Simulation summary

Within PBEsol+SOC, Mn3Sn (space group Pm-3n) (remark: not the ground state) is found to have a net magnetic moment μ of 2.60 μB per atom.